| formula | symmetry | functional | result |
|---|---|---|---|
| MgV4Rh5 | P4/mmm | r2SCAN | interband ε2 (0.5 eV) 56; interband ε2 (0.75 eV) 42; interband ε2 (1 eV) 46; interband ε2 (1.25 eV) 46; interband ε2 (1.5 eV) 44; interband ε2 (2 eV) 36 |
| SrRu2Al10 | Cmcm | r2SCAN | calculated band gap 0.00 eV |
| GaInZnZr | #47 | r2SCAN | elastic constant (C11) 186 GPa; elastic constant (C12) 59.9 GPa; elastic constant (C13) 56.8 GPa; elastic constant (C22) 193 GPa; elastic constant (C23) 63.7 GPa; elastic constant (C33) 176 GPa |
| Cu2LaCa | #11 | r2SCAN | colour CIELAB (L*) 81; colour CIELAB (a*) -1; colour CIELAB (b*) 11; colour CIELAB (C*) 11 |
| PtLa2Ge2 | #12 | r2SCAN | absorption of a small sphere in water (400 to 700 nm) 15 μm²/μm³; absorption of a small sphere in water (700 to 1350 nm) 5.6 μm²/μm³ |
| Mg4ZnIn3 | P4/mmm | r2SCAN | mean Bader basin volume (Mg) 7.8 Å³; mean Bader basin volume (Zn) 31.7 Å³; mean Bader basin volume (In) 36.1 Å³ |
| Zn3Rh | #194 | r2SCAN | permittivity at 633 nm (ε1) -5.3; permittivity at 633 nm (ε2) 13 |
| SrMgAu2Zn2 | P-3m1 | r2SCAN | volume 21.1 Å³/atom |